{"compound": "Mo(110), with half a layer of O in threefold hollows (2×1)", "system": "surface Mo atom (bonded to O and 10 Mo, and to F of the adsorbate; 1.2 Å below the adsorbate-free surface's top heavy atom; one of 2 alike) beside reacted HF (split into F (on Mo) and H (on Mo)), coverage 0.89 per nm²", "method": "r²SCAN ΔSCF on r²SCAN+rVV10 geometries", "remark": "its lab check passed, but had no case like this; other products may be lower", "Mo 3d5/2 core-level binding energy relative to EF (calibrated against one experimental peak) [eV]": 228.16, "Mo 3d5/2 CLS relative to the substrate component [eV]": 0.26, "Mo 3d5/2 BE shift from the substrate line (initial-state part only) [eV]": 0.35, "final-state term of ΔEB(Mo 3d5/2) relative to the substrate peak [eV]": -0.09}